1. rhodium platinum oxide (RhPtO<sub>4</sub>) (Pmmm), -1.2% (001) biaxial strain: PBE longest Rh–neighbour distance in the first coordination sphere 2.006 angstrom, strain along the (001) plane normal 0.708 %
2. rhodium iridium oxide (RhIrO<sub>4</sub>) (Pmn2<sub>1</sub>), uniaxial [100] strain of +1.5%: PBEsol longest Rh–neighbour distance in the first coordination sphere 1.994 angstrom, average lateral strain -0.505 %
3. Ru<sub>2</sub>Rh intermetallic (Cmcm): r2SCAN longest Rh–neighbour distance in the first coordination sphere 2.735 angstrom
4. RhCu<sub>3</sub> intermetallic (Cmmm), -1.5% (001) biaxial strain: PBEsol longest Rh–neighbour distance in the first coordination sphere 2.634 angstrom, strain along the (001) plane normal 1.676 %
5. Ta3Ru2Rh2Co5 (Pmm2), -3% biaxial strain in the (001) plane: PBE longest Rh–neighbour distance in the first coordination sphere 2.708 angstrom, strain along the (001) plane normal 3.216 %
6. FeRhPtAl (Pmmm), at 1.5 GPa: PBEsol longest Rh–neighbour distance in the first coordination sphere 2.819 angstrom, (V − V<sub>0</sub>)/V<sub>0</sub> -0.695 %
7. RuRh (P2/m), +0.75% biaxial strain in the (010) plane: PBE longest Rh–neighbour distance in the first coordination sphere 2.778 angstrom, strain along the (010) plane normal -0.473 %
8. IrRh intermetallic (Pmmm), uniaxial [001] strain of -0.5%: r2SCAN longest Rh–neighbour distance in the first coordination sphere 2.709 angstrom, average lateral strain 0.117 %
9. LiRh3 (Imm2), +0.8% biaxial strain in the (100) plane: PBE longest Rh–neighbour distance in the first coordination sphere 2.750 angstrom, strain along the (100) plane normal -0.455 %
10. Rh<sub>2</sub>Co<sub>4</sub>CuAl<sub>7</sub> intermetallic (Amm2): PBEsol longest Rh–neighbour distance in the first coordination sphere 2.954 angstrom
11. Ru<sub>11</sub>Rh intermetallic (Amm2): r2SCAN longest Rh–neighbour distance in the first coordination sphere 2.731 angstrom